Relaxed structures from a DFT study of a C vacancy near the interface of SiO2 on 4H-SiC(1-100)

They can include metastable forms and reference structures, such as a clean host or a free molecule. Learned potentials proposed many of the starting structures, and made any amorphous part.

A periodic cell (C79H4O69Si112, charge +1, net moment 1 μB), relaxed in r2SCAN:
264
Lattice="12.3112 0 0 0 10.0772 0 -0.1149 0.7693 25.09" pbc="T T T"
C 4.61 7.197 0.143
Si 7.625 5.17 0.181
Si 4.534 5.284 0.169
C 7.761 7.076 0.195
C 1.493 7.189 0.229
H 3.041 10.041 0.168
Si 10.753 5.15 0.344
Si 1.484 5.299 0.307
C 10.744 7.042 0.365
Si 6.165 7.779 1.043
Si 6.099 2.699 1.134
Si 3.032 2.791 1.123
C 9.156 4.548 1.126
C 6.078 4.583 1.053
Si 3.06 7.771 1.115
Si 9.187 2.705 1.222
Si 12.299 2.66 1.153
C 12.304 4.545 1.172
C 3.039 4.684 1.183
Si 9.213 7.766 1.186
Si 12.284 7.769 1.171
C 3.047 9.64 1.192
C 12.237 9.647 1.188
C 6.17 9.662 1.155
C 9.194 9.662 1.174
Si 1.502 0.204 2.032
Si 4.597 0.212 2.015
C 1.531 2.097 2.031
C 4.555 2.11 2.007
Si 7.666 0.197 2.084
Si 10.725 0.196 2.087
C 7.636 2.094 2.068
C 10.746 2.09 2.07
C 6.15 7.125 2.847
Si 6.112 5.226 2.87
Si 9.181 5.221 2.909
Si 12.284 5.211 2.941
Si 3.048 5.261 2.942
C 3.056 7.149 2.91
C 9.203 7.117 2.94
C 12.286 7.112 2.936
Si 1.514 2.718 3.811
Si 4.573 2.719 3.795
Si 7.652 2.714 3.825
Si 10.741 2.713 3.828
C 1.512 4.607 3.841
C 4.586 4.61 3.807
C 7.645 4.603 3.801
C 10.728 4.601 3.814
Si 7.661 7.744 3.805
Si 10.742 7.743 3.817
Si 1.515 7.759 3.808
Si 4.607 7.763 3.769
C 1.502 9.647 3.817
C 7.667 9.632 3.847
C 10.735 9.632 3.848
C 4.597 9.651 3.802
Si 3.05 0.198 4.689
Si 6.123 0.195 4.706
Si 9.203 0.19 4.728
Si 12.279 0.199 4.709
C 3.044 2.093 4.702
C 6.112 2.088 4.695
C 9.2 2.088 4.718
C 12.282 2.095 4.71
Si 1.504 5.238 5.61
Si 4.588 5.238 5.579
Si 7.657 5.234 5.581
Si 10.732 5.237 5.588
C 1.511 7.133 5.599
C 4.601 7.135 5.562
C 7.661 7.126 5.593
C 10.733 7.127 5.591
Si 3.043 2.721 6.468
Si 6.122 2.71 6.459
Si 9.205 2.713 6.488
Si 12.27 2.723 6.478
C 3.049 4.61 6.502
C 6.118 4.599 6.468
C 9.202 4.603 6.484
C 12.266 4.61 6.5
Si 3.063 7.758 6.457
Si 6.126 7.752 6.476
Si 9.202 7.751 6.483
Si 12.268 7.76 6.462
C 3.045 9.647 6.477
C 6.126 9.638 6.489
C 9.209 9.639 6.506
C 12.279 9.649 6.492
C 4.583 2.083 7.335
C 1.493 2.117 7.363
C 7.661 2.085 7.359
C 10.748 2.097 7.399
Si 1.506 10.296 7.356
Si 4.584 10.265 7.359
Si 7.668 10.268 7.373
Si 10.748 10.276 7.389
Si 6.122 5.225 8.232
C 12.237 7.124 8.243
Si 3.055 5.234 8.284
Si 9.202 5.231 8.261
Si 12.25 5.236 8.275
C 3.074 7.125 8.255
C 6.128 7.119 8.263
C 9.204 7.125 8.271
Si 1.492 7.833 8.935
Si 1.483 2.706 9.144
Si 4.591 2.697 9.085
Si 7.66 2.706 9.125
C 7.654 4.594 9.104
C 4.588 9.613 9.142
C 1.499 9.675 9.143
Si 10.744 2.713 9.185
C 1.481 4.644 9.191
C 4.606 4.592 9.17
C 10.726 4.607 9.217
Si 4.606 7.737 9.167
Si 7.668 7.75 9.152
Si 10.725 7.757 9.169
C 7.676 9.634 9.154
C 10.757 9.641 9.18
C 3.047 2.037 9.932
C 6.106 2.067 9.97
C 9.194 2.077 10.029
Si 3.056 10.198 10.035
Si 6.126 10.262 10.007
C -0.022 2.1 10.12
Si -0.025 10.27 10.084
Si 9.214 10.273 10.051
Si 7.65 5.225 10.85
C 7.679 7.127 10.942
Si 1.477 5.175 10.985
Si 4.666 5.198 10.974
Si 10.717 5.244 11.021
C 4.636 7.09 10.976
C 10.736 7.138 10.983
O 1.508 6.955 11.413
Si 3.036 2.694 11.621
Si 6.067 2.666 11.724
C 3.045 4.602 11.746
Si 9.208 2.675 11.801
C 9.127 4.554 11.786
Si 6.18 7.8 11.849
C 6.131 9.671 11.779
C 9.225 9.684 11.846
Si -0.022 2.741 11.935
C 6.213 4.538 11.869
Si 9.171 7.811 11.883
Si 12.213 7.764 11.896
C 3.055 9.492 11.854
C 0.006 9.601 11.888
C -0.042 4.651 11.96
Si 3.186 7.586 12.036
C 4.502 2.094 12.608
C 7.604 2.106 12.643
C 1.608 2.059 12.656
C 10.736 2.072 12.727
Si 1.572 10.225 12.723
Si 4.59 10.271 12.688
Si 7.65 10.319 12.689
Si 10.76 10.275 12.811
O 8.708 4.931 13.157
Si 3.047 5.483 13.411
O 12.102 7.111 13.375
Si 7.165 4.438 13.539
O 6.37 7.489 13.479
O 8.966 7.546 13.509
Si 0.082 5.519 13.654
H 10.671 2.458 13.755
O 2.096 2.603 13.937
O 7.312 2.824 13.896
Si 3.745 2.85 14.124
H 4.639 9.826 14.096
O 1.615 5.459 14.159
O 7.614 9.705 14.201
O 4.007 4.485 14.3
O 1.702 9.749 14.259
Si 7.657 8.075 14.357
O 10.849 9.801 14.374
O 11.434 5.013 14.828
O 6.666 5.123 14.875
O 4.173 2.132 15.476
O 2.87 7.762 15.642
Si 1.779 8.989 15.683
O 7.663 7.791 15.943
Si 11.214 9.376 15.909
O 0.263 8.473 15.965
Si 11.342 4.64 16.405
Si 6.128 5.165 16.399
O 11.029 3.055 16.482
O 5.097 6.418 16.451
O 9.972 8.645 16.599
O 11.562 0.579 16.81
Si 4.015 7.545 16.807
O 2.293 10.061 16.785
Si 4.199 2.856 16.927
O 5.497 3.788 16.959
O 2.964 3.883 17.105
O 10.124 5.431 17.083
O 4.653 9.04 17.081
O 0.453 4.912 17.163
O 7.431 5.268 17.292
Si 8.524 8.334 17.255
Si 11.729 1.998 17.491
O 0.969 2.403 17.71
Si 3.616 10.147 17.739
O 4.185 1.577 17.922
Si 1.545 3.914 17.858
Si 8.815 5.518 18.037
O 7.789 9.626 17.952
O 3.221 7.143 18.164
O 8.702 7.13 18.36
O 11.068 2.114 18.949
O 8.915 4.346 19.166
O 3.235 9.594 19.212
O 1.819 4.314 19.392
Si 3.339 8.002 19.545
Si 8.024 10.19 19.495
O 9.601 9.783 19.608
O 7.895 1.772 19.781
O 4.824 7.718 20.11
Si 8.569 3.227 20.329
O 11.692 8.138 20.335
O 2.084 7.591 20.448
O 7.01 9.292 20.448
Si 11.295 2.137 20.555
Si 10.676 9.358 20.738
Si 1.21 4.325 20.89
O 0.208 3.065 21.04
Si 6.107 8.042 21.044
O 9.912 2.761 21.111
O 0.394 5.723 21.067
Si 0.612 7.332 21.063
O 11.549 10.693 21.058
O 6.937 6.657 21.231
O 7.79 4.162 21.442
O 2.449 4.135 21.948
O 9.665 8.968 21.929
Si 7.802 5.633 22.161
O 9.24 6.416 22.352
O 5.473 8.334 22.497
O 0.621 7.901 22.563
Si 9.369 7.888 23.06
O 2.934 8.97 23.104
Si 2.751 4.505 23.492
Si 1.405 8.797 23.633
Si 4.474 8.929 23.595
O 7.307 5.464 23.712
O 0.769 10.311 23.68
O 4.972 10.491 23.727
O 4.1 5.418 23.753
O 7.647 0.906 23.853
O 10.494 0.878 23.884
O 1.463 5.421 23.902
O 7.99 8.243 23.891
H 10.697 5.495 24.027
O 10.646 8.132 24.037
Si 6.171 1.122 24.546
Si 11.984 1.046 24.556
Si 9.07 1.214 24.593
O 2.863 3.26 24.571
O 5.957 2.731 24.746
O -0.091 2.665 24.764
O 9.079 2.836 24.811

A periodic cell (C79H4O69Si112), relaxed in r2SCAN:
264
Lattice="12.3112 0 0 0 10.0772 0 -0.1149 0.7693 25.09" pbc="T T T"
C 4.602 7.199 0.15
Si 7.623 5.173 0.183
Si 4.527 5.286 0.176
C 7.757 7.079 0.197
C 1.486 7.192 0.235
H 3.034 10.041 0.176
Si 1.477 5.301 0.316
Si 10.747 5.153 0.352
C 10.739 7.045 0.372
Si 6.093 2.7 1.142
Si 3.025 2.792 1.13
C 6.074 4.585 1.054
C 9.151 4.551 1.131
Si 3.053 7.773 1.127
Si 6.157 7.781 1.054
Si 9.181 2.707 1.229
Si 12.293 2.662 1.163
C 12.298 4.547 1.179
C 3.033 4.686 1.189
Si 9.206 7.768 1.192
Si 12.278 7.771 1.183
C 3.04 9.641 1.2
C 12.231 9.649 1.193
C 6.162 9.664 1.162
C 9.187 9.664 1.179
Si 1.495 0.206 2.043
Si 4.589 0.213 2.027
C 1.525 2.099 2.038
C 4.549 2.112 2.013
Si 7.659 0.198 2.092
Si 10.718 0.198 2.095
C 7.63 2.095 2.072
C 10.74 2.092 2.075
Si 6.106 5.226 2.879
Si 9.176 5.222 2.918
C 3.047 7.15 2.919
C 6.137 7.126 2.858
C 9.193 7.118 2.941
C 12.279 7.114 2.943
Si 12.279 5.212 2.954
Si 3.042 5.261 2.953
Si 1.51 2.72 3.823
Si 4.567 2.72 3.807
Si 7.646 2.714 3.834
Si 10.737 2.715 3.839
C 1.508 4.609 3.849
C 4.582 4.612 3.813
C 7.641 4.602 3.805
C 10.724 4.602 3.822
Si 7.651 7.744 3.813
Si 10.732 7.744 3.823
Si 1.508 7.76 3.824
Si 4.591 7.762 3.793
C 1.494 9.648 3.824
C 4.588 9.65 3.811
C 7.659 9.632 3.85
C 10.727 9.633 3.851
Si 3.041 0.196 4.705
Si 6.116 0.193 4.717
Si 9.194 0.191 4.736
Si 12.27 0.202 4.718
C 3.039 2.094 4.711
C 6.108 2.087 4.699
C 9.195 2.089 4.723
C 12.277 2.098 4.716
Si 1.503 5.238 5.626
Si 4.583 5.236 5.595
Si 7.653 5.232 5.591
Si 10.732 5.236 5.603
C 1.498 7.134 5.609
C 4.576 7.133 5.592
C 7.646 7.124 5.592
C 10.717 7.127 5.587
Si 3.041 2.722 6.486
Si 6.118 2.705 6.47
Si 9.201 2.713 6.499
Si 12.271 2.727 6.493
C 3.051 4.614 6.511
C 6.118 4.594 6.47
C 9.2 4.603 6.49
C 12.269 4.611 6.514
Si 6.114 7.747 6.49
Si 3.034 7.756 6.505
Si 9.185 7.751 6.486
Si 12.244 7.759 6.462
C 3.032 9.644 6.488
C 6.118 9.634 6.492
C 9.199 9.639 6.506
C 12.268 9.652 6.49
C 4.582 2.073 7.34
Si 1.494 0.227 7.367
C 1.492 2.118 7.375
C 7.658 2.081 7.365
C 10.744 2.103 7.404
Si 4.577 10.254 7.373
Si 7.658 10.264 7.383
Si 10.737 10.281 7.395
Si 6.122 5.215 8.243
C 12.205 7.135 8.218
Si -0.038 5.247 8.303
Si 3.053 5.235 8.309
Si 9.206 5.233 8.273
C 3.001 7.134 8.334
C 6.111 7.108 8.261
C 9.176 7.126 8.262
Si 4.589 2.68 9.098
Si 7.659 2.701 9.138
C 7.66 4.589 9.109
Si 1.386 7.827 9.052
C 4.584 9.592 9.144
C 1.472 9.671 9.132
Si 1.498 2.725 9.166
Si 10.749 2.733 9.195
C 1.517 4.644 9.209
C 4.617 4.573 9.17
C 10.737 4.625 9.227
Si 4.592 7.713 9.196
Si 7.648 7.74 9.162
Si 10.687 7.76 9.168
C 7.666 9.627 9.157
C 10.739 9.65 9.177
C 3.052 1.997 9.931
C 6.109 2.049 9.979
C 9.197 2.083 10.031
Si 3.042 10.158 10.038
Si 6.115 10.242 10.017
C -0.02 2.132 10.117
Si -0.046 10.314 10.079
Si 9.2 10.277 10.057
O 0.956 7.439 10.611
Si 7.674 5.214 10.862
C 7.669 7.113 10.945
Si 4.713 5.143 10.996
Si 1.686 5.244 11.032
Si 10.757 5.27 11.043
C 4.7 7.033 10.97
C 10.629 7.158 10.992
Si 3.079 2.613 11.637
Si 6.074 2.621 11.747
Si 12.129 7.869 11.743
Si 9.221 2.683 11.806
C 3.157 4.444 11.775
C 9.161 4.556 11.792
C 3.027 9.402 11.829
C 6.128 9.631 11.78
Si 0.02 2.779 11.939
C 6.254 4.496 11.879
C 0.044 4.7 11.945
Si 6.177 7.761 11.85
Si 9.132 7.817 11.881
C 9.206 9.698 11.851
C 12.249 9.683 11.875
Si 3.153 7.367 11.966
C 4.531 1.982 12.628
C 1.626 2.017 12.653
C 7.625 2.089 12.654
C 10.751 2.121 12.733
Si 1.555 10.179 12.695
Si 4.564 10.165 12.681
Si 7.635 10.307 12.693
Si 10.744 10.328 12.806
O 8.732 4.92 13.168
O 0.083 7.177 13.189
Si 3.165 5.405 13.409
Si 7.188 4.419 13.54
O 6.379 7.461 13.484
O 8.965 7.55 13.515
Si 0.222 5.588 13.598
H 10.662 2.521 13.753
O 7.331 2.808 13.908
O 2.119 2.516 13.951
Si 3.767 2.753 14.13
H 4.61 9.691 14.081
O 1.717 5.388 14.169
O 1.678 9.739 14.247
O 7.596 9.697 14.208
O 4.069 4.363 14.342
Si 7.651 8.068 14.355
O 10.82 9.816 14.363
O 11.518 5.224 14.807
O 6.704 5.117 14.879
O 4.174 2.044 15.504
O 2.837 7.753 15.656
Si 1.761 8.99 15.667
O 7.668 7.792 15.948
Si 11.201 9.417 15.893
O 0.237 8.497 15.97
Si 11.395 4.737 16.348
O 11.102 3.139 16.389
Si 6.125 5.149 16.384
O 5.08 6.396 16.437
O 9.965 8.704 16.618
O 11.558 0.644 16.76
Si 4 7.528 16.794
O 2.282 10.062 16.776
Si 4.212 2.83 16.918
O 5.518 3.757 16.941
O 2.995 3.881 17.105
O 10.134 5.45 17.053
O 4.64 9.023 17.075
O 0.487 4.97 17.163
O 7.416 5.285 17.303
Si 8.52 8.351 17.25
Si 11.738 2.067 17.428
O 0.973 2.449 17.707
Si 3.607 10.142 17.724
Si 1.571 3.953 17.843
O 4.182 1.568 17.943
Si 8.821 5.533 18.005
O 7.767 9.63 17.96
O 3.231 7.12 18.169
O 8.716 7.142 18.35
O 11.047 2.166 18.883
O 8.923 4.361 19.142
O 3.222 9.585 19.199
O 1.847 4.353 19.382
Si 3.339 7.998 19.535
Si 8.011 10.204 19.494
O 9.586 9.793 19.609
O 7.888 1.788 19.774
O 4.821 7.728 20.117
Si 8.573 3.248 20.305
O 11.693 8.152 20.332
O 2.087 7.593 20.449
Si 11.296 2.162 20.489
O 7.002 9.311 20.462
Si 10.678 9.376 20.724
Si 1.216 4.342 20.868
O 0.213 3.08 20.982
O 11.555 10.718 20.998
O 9.92 2.776 21.075
O 0.39 5.734 21.061
Si 0.612 7.342 21.058
Si 6.101 8.055 21.05
O 6.938 6.674 21.236
O 7.804 4.182 21.428
O 9.687 8.99 21.937
O 2.436 4.142 21.95
Si 7.81 5.649 22.157
O 9.245 6.438 22.347
O 5.466 8.338 22.505
O 0.619 7.907 22.561
Si 9.375 7.907 23.062
O 2.927 8.976 23.113
Si 2.739 4.511 23.496
Si 1.397 8.799 23.64
Si 4.467 8.931 23.605
O 7.317 5.47 23.708
O 0.758 10.313 23.682
O 4.966 10.494 23.734
O 4.09 5.423 23.757
O 7.639 0.91 23.859
O 10.487 0.883 23.889
O 1.454 5.427 23.908
O 7.992 8.253 23.893
H 10.692 5.5 24.034
O 10.649 8.139 24.045
Si 11.977 1.048 24.564
Si 6.164 1.124 24.556
Si 9.063 1.217 24.601
O 2.854 3.266 24.574
O -0.097 2.667 24.771
O 5.949 2.733 24.752
O 9.073 2.839 24.817

A periodic cell (C79H4O69Si112, charge -2), relaxed in r2SCAN:
264
Lattice="12.3112 0 0 0 10.0772 0 -0.1149 0.7693 25.09" pbc="T T T"
Si 7.616 5.154 0.183
Si 4.515 5.262 0.177
C 7.753 7.059 0.207
C 1.476 7.166 0.245
C 4.592 7.176 0.163
H 3.021 10.008 0.183
Si 1.464 5.275 0.319
Si 10.735 5.127 0.357
C 10.733 7.019 0.385
C 6.065 4.56 1.043
Si 6.084 2.675 1.142
Si 3.013 2.763 1.12
C 9.138 4.523 1.126
Si 3.042 7.743 1.15
Si 6.15 7.755 1.07
Si 12.281 2.631 1.167
Si 9.17 2.679 1.231
C 12.287 4.517 1.174
C 3.021 4.658 1.181
Si 9.202 7.74 1.213
Si 12.269 7.741 1.205
C 3.029 9.61 1.207
C 6.154 9.638 1.166
C 9.178 9.635 1.185
C 12.221 9.619 1.2
Si 4.577 0.182 2.038
C 1.516 2.066 2.028
C 4.537 2.083 2
Si 1.486 0.172 2.059
Si 7.65 0.171 2.103
Si 10.71 0.166 2.11
C 7.619 2.068 2.068
C 10.728 2.061 2.071
Si 6.095 5.198 2.882
Si 9.164 5.192 2.925
C 3.037 7.115 2.929
C 6.13 7.097 2.861
Si 3.03 5.227 2.957
Si 12.268 5.179 2.96
C 9.192 7.088 2.956
C 12.273 7.08 2.955
Si 1.499 2.68 3.825
Si 4.554 2.688 3.807
Si 7.635 2.685 3.837
Si 10.726 2.68 3.842
C 1.496 4.571 3.84
C 4.572 4.579 3.803
C 7.628 4.573 3.799
C 10.71 4.568 3.813
Si 4.58 7.729 3.816
Si 7.645 7.714 3.828
C 1.486 9.609 3.829
C 4.579 9.618 3.811
Si 1.499 7.722 3.855
Si 10.734 7.708 3.861
C 7.651 9.603 3.85
C 10.72 9.597 3.857
Si 3.032 0.153 4.725
Si 6.105 0.163 4.726
Si 9.187 0.159 4.746
Si 12.265 0.153 4.741
C 3.03 2.053 4.697
C 6.096 2.058 4.69
C 9.183 2.058 4.714
C 12.264 2.051 4.702
Si 1.487 5.198 5.63
Si 4.567 5.205 5.598
Si 7.637 5.205 5.596
Si 10.717 5.2 5.606
C 1.491 7.091 5.626
C 4.565 7.099 5.601
C 7.641 7.096 5.593
C 10.729 7.09 5.625
Si 3.021 2.674 6.482
Si 6.103 2.681 6.471
Si 9.19 2.684 6.5
Si 12.262 2.672 6.488
C 3.037 4.569 6.488
C 6.101 4.569 6.466
C 9.181 4.573 6.479
C 12.244 4.559 6.482
Si 6.107 7.721 6.503
Si 9.181 7.72 6.508
C 3.031 9.594 6.491
C 6.111 9.609 6.488
C 9.192 9.61 6.503
C 12.26 9.594 6.503
Si 3.012 7.709 6.565
Si 12.27 7.707 6.55
C 1.477 2.023 7.336
C 4.57 2.047 7.324
C 7.646 2.06 7.354
C 10.73 2.062 7.389
Si 1.492 10.206 7.402
Si 4.566 10.227 7.383
Si 7.652 10.24 7.385
Si 10.733 10.239 7.406
Si 6.094 5.21 8.248
Si 3.024 5.207 8.293
Si 9.183 5.216 8.27
Si 12.247 5.186 8.279
C 6.11 7.1 8.262
C 9.169 7.106 8.271
C 12.233 7.065 8.316
C 2.984 7.09 8.361
Si 1.472 2.647 9.11
Si 4.571 2.682 9.085
Si 7.642 2.698 9.133
C 1.472 4.493 9.077
C 7.634 4.586 9.103
C 4.581 9.589 9.144
C 7.665 9.617 9.145
Si 10.733 2.698 9.187
C 4.588 4.561 9.159
C 10.701 4.581 9.196
Si 4.564 7.696 9.184
Si 7.641 7.731 9.189
Si 10.703 7.724 9.186
C 1.48 9.598 9.164
C 10.736 9.62 9.173
Si 1.326 7.661 9.474
C 3.036 2.013 9.9
C 6.094 2.059 9.953
C 9.178 2.068 10.021
Si 3.025 10.189 10.018
Si 6.124 10.253 10.011
C -0.039 2.09 10.092
Si -0.031 10.27 10.081
Si 9.2 10.26 10.051
Si 1.502 5.251 10.797
Si 7.631 5.248 10.858
C 4.702 7.052 10.908
Si 4.634 5.205 10.975
Si 10.71 5.255 11.001
C 7.678 7.138 10.978
C 10.68 7.134 10.98
Si 0.003 7.875 11.532
Si 3.035 2.673 11.595
Si 6.051 2.651 11.72
C 3.025 4.554 11.704
Si 9.198 2.69 11.792
C 9.113 4.561 11.764
C 3.019 9.572 11.782
C 6.195 9.71 11.762
C 9.228 9.693 11.837
Si -0.017 2.76 11.911
C 6.197 4.53 11.858
C -0.054 4.642 11.87
Si 6.138 7.84 11.926
Si 9.194 7.811 11.878
C 12.251 9.694 11.889
Si 3.806 7.931 12.277
C 1.606 2.045 12.64
C 4.513 2.048 12.571
C 7.603 2.119 12.639
C 10.72 2.107 12.719
Si 1.548 10.226 12.66
Si 4.615 10.163 12.694
Si 7.668 10.338 12.671
Si 10.75 10.312 12.785
O 0.284 7.13 13.001
O 8.69 4.958 13.141
O 3.202 6.829 13.314
Si 2.958 5.242 13.41
Si 7.144 4.452 13.506
Si 0.145 5.572 13.482
O 6.556 7.434 13.517
O 9.117 7.581 13.534
H 10.648 2.52 13.735
O 7.322 2.847 13.894
O 2.133 2.471 13.957
Si 3.781 2.721 14.092
O 1.535 5.126 14.172
O 1.697 9.748 14.217
O 7.687 9.724 14.198
H 4.679 9.979 14.164
O 4.002 4.353 14.301
Si 7.788 8.099 14.345
O 10.797 9.831 14.367
O 11.41 5.361 14.736
O 6.652 5.108 14.874
O 4.215 2.085 15.502
Si 1.755 9.047 15.65
O 2.796 7.796 15.75
Si 11.206 9.479 15.883
O 7.766 7.83 15.951
O 0.236 8.56 15.983
O 11.089 3.236 16.345
Si 11.374 4.839 16.266
Si 6.114 5.198 16.376
O 5.093 6.463 16.455
O 11.577 0.74 16.699
O 10.011 8.796 16.71
Si 4.001 7.58 16.817
O 2.27 10.146 16.751
Si 4.197 2.89 16.897
O 5.493 3.829 16.986
O 10.133 5.525 17.045
O 2.973 3.942 17.056
O 0.473 5.062 17.09
O 4.626 9.084 17.103
O 7.417 5.337 17.285
Si 8.552 8.398 17.269
Si 11.718 2.156 17.376
O 0.941 2.549 17.696
Si 3.579 10.209 17.711
Si 1.55 4.049 17.784
O 4.143 1.639 17.947
Si 8.819 5.586 17.987
O 7.759 9.659 17.984
O 3.27 7.146 18.212
O 8.72 7.185 18.376
O 11.015 2.201 18.837
O 8.918 4.4 19.12
O 3.181 9.643 19.188
O 1.837 4.447 19.331
Si 3.334 8.064 19.544
Si 8.002 10.24 19.507
O 9.575 9.834 19.637
O 7.879 1.828 19.773
O 4.81 7.825 20.154
Si 8.572 3.29 20.281
O 11.697 8.199 20.334
Si 11.291 2.203 20.437
O 2.084 7.647 20.46
O 7.006 9.359 20.501
Si 10.679 9.417 20.735
Si 1.218 4.388 20.821
O 0.219 3.12 20.908
O 11.553 0.692 20.977
O 9.926 2.824 21.045
O 0.382 5.771 21.039
Si 0.61 7.378 21.056
Si 6.103 8.099 21.078
O 6.931 6.705 21.228
O 7.8 4.216 21.407
O 2.422 4.169 21.921
O 9.71 9.011 21.958
Si 7.807 5.677 22.147
O 9.245 6.46 22.325
O 5.483 8.336 22.546
O 0.607 7.906 22.569
Si 9.387 7.914 23.071
O 2.922 8.952 23.123
Si 2.722 4.508 23.481
Si 4.458 8.915 23.633
O 4.075 5.416 23.745
O 7.319 5.477 23.693
Si 1.391 8.781 23.661
O 0.753 10.295 23.69
O 4.946 10.484 23.746
O 7.629 0.882 23.864
O 10.477 0.856 23.896
O 1.436 5.418 23.898
O 8.004 8.242 23.904
H 10.674 5.493 24.031
O 10.658 8.122 24.058
Si 11.966 1.02 24.579
Si 6.155 1.1 24.568
Si 9.053 1.187 24.613
O 2.838 3.255 24.55
O 5.946 2.711 24.746
O -0.11 2.64 24.768
O 9.061 2.811 24.814
